Calculations on a neutral bismuth antisite on the magnesium site (10-fold site) in Bi$_2$AuMg$_6$ (space group P$\bar{6}$2m, no. 189) (27-atom cell, from the pure elements) with GGA-PBEsol yield an E$_{form}$ of 1.14 eV.
With GGA-PBEsol, we obtain for a W$_3$GeSi$_5$(110) slab (space group I4mm, no. 107) (6.8 Å film) a calculated energy gap of 0.00 eV.